First-principles data

When TaMnGe [P-62m] is calculated with r2SCAN, the 5d-projected local density of states at the Fermi level per eV per tantalum atom is 0.43, the 3d-projected local density of states at the Fermi level per eV per manganese atom is 0.62, the 4s-projected local density of states at the Fermi level per eV per germanium atom is 0.007 and the 4p-projected local density of states at the Fermi level per eV per germanium atom is 0.082.